Calculated properties

When tungstenite (WS$_2$) [P6$_3$/mmc] (carriers: both) is calculated with full matrix elements in PBEsol, on HSE06's bands, the electron mobility from full matrix elements is 200 cm²/(V s) and the hole mobility from full matrix elements is 690 cm²/(V s).